the aqueous equilibrium [Ni(C3H4N2)(H2O)5]²⁺ ⇌ [Ni(C3H4N2)(OH)(H2O)4]⁺ + H⁺, ligand, in any protonation state: pyrazole by ωB97M-V/SMD//B3LYP-D4 with 12 explicit outer waters (remark: this method missed its lab check; the method's mean absolute error on like measurements is 1.6 log units) → −log Ka at 25 °C 8.8, standard free energy of reaction (ΔG°_r, 25 °C) 50.1 kJ mol⁻¹
CoSi2 [Fm-3m, no. 225], random substitution of cobalt by silicon, 12.1 defects per 100 lattice sites, i.e. 36% of the Co sublattice by DFT-PBEsol (remark: a cell changed shape, which a film might not allow) → atomic RMSD from ideal lattice sites 0.22 Å, largest principal strain against the perfect crystal at equal volume (in any cell, uncertain by up to 2 points) 5.3 %
OH-terminated amorphous HfO2 (6.7 OH nm⁻²), reaction O-H* + HfCl4 → O-HfCl3* + HCl at a full inhibitor layer of iodoethane (bound by EtI → C2H5* + I*; 1.7 per nm²), 1.19 nm² surface unit cell, gas-phase pressure of 10 Pa by transition-state theory on rev-vdW-DF2//r2SCAN+rVV10 (remark: not checked against measurements; one patch of a glass that a learned potential made; with estimated vibrations) → log10(r_net / s⁻¹) per site at 150 °C, competing reactions neglected 1.3, log10(r_net / s⁻¹) per site at 250 °C, competing reactions neglected 2.6, log10(r_net / s⁻¹) per site at 350 °C, competing reactions neglected 2.0
Mg on the Ni site at the (110) twin boundary in MnP-type NiSi, solute coverage 1.47 atoms/nm² by RPBE (remark: not checked against measurements) → most-stable-site segregation energy, bulk NiSi same-site reference, negative when bound -0.77 eV
thermal ALD of RuSi on Ru/Si-terminated CsCl-type RuSi(110) from Ru(chd)(CO)3, then SiH4, then H2, doses: 10 Pa for 2 s then 100 Pa for 10 s then 100 Pa for 10 s, with 5 s purges, chd: 1,3-cyclohexadiene by a mean-field microkinetic model on rev-vdW-DF2 (worse than guessing on published processes) (remark: this model missed its lab check; growth from the precursor alone may be false; the model has no sink for the precursor's carbon, so any that stays limits growth; no growth of RuSi, with solid SiO2 favoured; that may be false, as this functional puts deposition too far uphill) → net growth per cycle (GPC) of Ru at 100 °C 0.00 atoms/nm², net growth per cycle (GPC) of Si at 100 °C 0.00 atoms/nm²
an extra Au atom in amorphous TiSi, relaxed from the largest voids, mean over sites by DFT-r2SCAN (remark: a learned potential made the glass) → Bader charge of Au at the saddle point of the lowest-barrier hop -1.51 e, V_Bader(Au) at the lowest-barrier saddle point 22.3 Å3, magnetic moment of Au at the saddle point of the jump with the lowest migration barrier 0.0 Bohr magnetons, NN distance of Au (saddle point, lowest-barrier hop) 2.40 Å
the reaction SiCl4* → SiCl3* + Cl* on Si-terminated C49-TiSi2(021) (axes a < c < b) by r2SCAN+rVV10//rev-vdW-DF2 (remark: the same calculation in rev-vdW-DF2 missed its lab check; DFT didn't follow the whole path) → reaction barrier measured from the adsorbed reactant 0.63 eV, transition-state energy relative to the gas-phase reactant 0.27 eV
the reaction BHOH* → BH* + OH* on Mo(111) by optB88-vdW//rev-vdW-DF2 (remark: not checked against measurements) → ΔE_rxn (species adsorbed separately) -0.14 eV
ZnInGaO4 [R3m], Rh on Ga's site, with the pure elements as reservoirs by rev-vdW-DF2 with HSE06 band edges (remark: not checked against measurements) → formation energy for EF in the middle of the band gap 4.84 eV, q minimizing the formation energy E_f(q) at EF = Eg/2 above the VBM 1 e
cleavage of the In–O bond by aqueous OH⁻ in the InF2(H2O)-OIn(OH)2(H2O) cluster model of In2O3, 3 additional explicit water molecules, 1 M etchant, hydrolysis by PBE0-D3(BJ)/SMD//B3LYP-D4 (remark: this method missed its lab check; includes the metal's uptake of water; the metal may hold too few waters; forms with a further bridge, which can be much lower, were left out) → ΔG(separated reactants → reactant complex) at 25 °C -76.9 kJ mol⁻¹, ΔGTS relative to the free reactants for In–O bond scission at 25 °C -41.0 kJ mol⁻¹, ΔGPC relative to isolated reactants (T = 25 °C) -53.5 kJ mol⁻¹
2×1-reconstructed Si(100) slab with both atoms of every dimer singly Cl-terminated, C atom (in C11H13Hf; bonded to 3 H and Hf) of reacted HfCp2Me2 (split into C11H13ClHf (with Cl from the slab, with no bond to the surface) and CH3 (on Si)), surface concentration Γ = 0.85 nm⁻² by r2SCAN ΔSCF on r2SCAN+rVV10 geometries (remark: its lab check passed, but had no case like this; other products may be lower) → binding energy Eb of the carbon 1s level with respect to the vacuum level of the surface without adsorbates (calibrated to one measured line) 288.08 eV
the reaction Ni(CH2CHCH2)(Cp)* → Ni(CH2CHCH2)* + (Cp)* on Al/Ni-terminated NiAl(110) precovered with 2.1 CH2CHCH2 per nm², 0.94 nm² cell by RPBE//rev-vdW-DF2 (remark: a lower path may have been missed; DFT didn't follow the whole path; the reactant is unbound in this method, so this means little) → reaction barrier measured from the adsorbed reactant 1.49 eV
gas-phase dissociative electron attachment e⁻ + Al(MeCp)Me2 → AlMe2 + MeCp⁻ by B2GP-PLYP-D3(BJ)//ωB97X-D3(BJ) (remark: not checked against measurements) → thermodynamic threshold (T = 0 K) 1.68 eV
amorphous SiO2 with a methylated surface, used as a model of SiOCH, having 2.8 Si-CH3 and 1.4 OH per square nanometer, Hf(NO3)4 adsorbed, in-plane cell area 1.45 nm² by transition-state theory on ωB97M-V//r2SCAN+rVV10 (remark: not checked against measurements; one patch of a glass that a learned potential made; the slab may have a lower form) → activation energy for molecular desorption from the Arrhenius equation at 250 °C 1.01 eV, log10 of the rate coefficient for molecular desorption in s⁻¹ at 150 °C 7.3, log10 of the rate coefficient for molecular desorption in s⁻¹ at 250 °C 9.6, log10 of the rate coefficient for molecular desorption in s⁻¹ at 350 °C 11.2, log10 of the rate coefficient for molecular desorption in s⁻¹ at 450 °C 12.3
gas-phase dissociative ionization e⁻ + GeCl2(OMe2) → GeCl2⁺ + Me2O + 2 e⁻ by B2GP-PLYP-D3(BJ)//ωB97X-D3(BJ) (remark: not checked against measurements) → thermodynamic threshold (T = 0 K) 10.80 eV
wurtzite AlN [P63mc], H on N's site, neutral, H relaxed off the site, like an interstitial beside a vacancy, averaged over directions by r2SCAN + T-matrix and Boltzmann transport (remark: this method missed its lab check) → 300 K lattice thermal conductivity at a defect density of 1E17 cm-3 343 W/m-K, kL (300 K, defect conc. 1e18 cm⁻³) 335 W/m-K, lattice thermal conductivity at 300 K for a defect concentration of 1 × 10¹⁹ cm⁻³ 275 W/m-K, lattice heat conductivity for 1 × 10²⁰ defects per cubic centimetre at 300 K 135 W/m-K, 300 K lattice thermal conductivity at a defect density of 1E21 cm-3 42.6 W/m-K
the reaction CH2C* → CHC* + H* on Si-terminated tetragonal MoSi2(112) by harmonic transition-state theory on RPBE//rev-vdW-DF2 (remark: the surface itself rearranges) → log10 of the forward rate constant in s⁻¹ at 200 °C -1.3, log10 of the forward rate constant in s⁻¹ at 300 °C 1.3, log10 of the forward rate constant in s⁻¹ at 400 °C 3.1
bare Ru(0001), C atom (in C6H7; bonded to 3 H and C) of reacted Pt(MeCp)Me3 (split into C2H6Pt (on Ru), C6H7 (on Ru) and CH3 (on Ru)), coverage 0.99 per nm² by RPBE ΔSCF on r2SCAN+rVV10 geometries (remark: not checked against measurements; other products may be lower) → core-level C 1s binding-energy shift (relative to C bonded to 3 H and C in gaseous Pt(MeCp)Me3, after adding the adsorbate-free surface's work function) -1.44 eV
clean TiN (100) facet, RuO4 adsorbed on a full inhibitor layer of benzotriazole (bound by benzotriazole → C6H4N3* + ½ H2; 5.0 per nm²), less one molecule per cell,, in-plane cell area 1.78 nm² by transition-state theory on r2SCAN+rVV10 (remark: not checked against measurements; it binds more strongly between the inhibitors; the adsorbed precursor is ionized, so this holds only at about one per cell; with estimated vibrations) → activation energy for molecular desorption from the Arrhenius equation at 250 °C 0.58 eV, log10 of the pre-exponential factor for molecular desorption in s⁻¹ at 250 °C 15.4, log10 of the rate coefficient for molecular desorption in s⁻¹ at 150 °C 8.4, log10 of the rate coefficient for molecular desorption in s⁻¹ at 250 °C 9.8, log10 of the rate coefficient for molecular desorption in s⁻¹ at 350 °C 10.7
gas-phase reaction SnCl3(OtBu) → SnCl3(OH) + Me2C=CH2 by transition-state theory on r2SCAN-D4//PBE0-D3(BJ) (remark: not checked against measurements) → log10(k∞/s⁻¹) at 200 °C -6.6, log10(k∞/s⁻¹) at 300 °C -2.9, log10(k∞/s⁻¹) at 400 °C -0.3
gaseous Mo(CO)(N2), name: carbonyl(dinitrogen)molybdenum by ωB97M-V//ωB97X-D3(BJ) (remark: a ground state's spin is unsure) → ionisation energy (vertical) 6.41 eV
interstitial F at the coincidence interface of Al-terminated θ-CuAl2(001) with TiN(001), one solute atom per 0.72 nm², matched at 1:4 surface cells, rotated by 0°, TiN strained by 0.3% and 0.3% by RPBE (remark: not checked against measurements; an idealized interface, with no sites tried inside the TiN) → segregation energy for the energetically preferred site, interstitial solute in bulk CuAl2 as reference (negative = stable segregation) -0.79 eV
first transition state in the aqueous cleavage of the Si-N bond of Si(NH2)2(OH)-NHSiH3 (a cluster model of silicon nitride) by HF with HCl, 3 further explicit waters, etchant at 1 mol/L, its parts already together, associative path; at this point: Si-F forms by ωB97M-V/SMD//B3LYP-D4 → WBI of the Si–N bond to the leaving group 0.87, IAO atomic charge at the Si centre 1.86 e, IAO charge on the leaving N -1.19 e, Si-F Wiberg bond order (forming bond) 0.07
Ir(111), with a quarter layer of O in fcc hollows (2×2), reacted GaEt3 (split into C2H5Ga (on Ir and O), C2H5 (on O) and C2H5 (on Ir)), coverage 0.98 per nm² by r2SCAN on r2SCAN+rVV10 geometries (remark: other products may be lower) → Φ_(surface+adsorbate) 4.67 eV